DFT results

compound  space group  functional  cell volume per atom [Å3/atom]
copper germanide (Cu8Ge)  I4/mmm  DFT-PBEsol  11.8
Pd-Cu-Sn compound Pd2Cu7Sn3  P3m1  SevenNet-0 (machine-learned potential)  15.0
magnesium manganese fluoride (MgMnF6)  P312  AM05  11.1
lead tin sulfide (Pb4SnS5)  R-3m  PET-MAD-S 1.6 (machine-learned potential)  26.4